Calculated properties

According to HSE06, Ge3Pb3Si2 [Pmm2, No. 25] has a N(E) within ~0.2 eV of E_F of 0.110 states/eV per atom.
According to PBEsol, Ba3Br4I4Sr [Pm, No. 6] has a static dielectric constant of 10.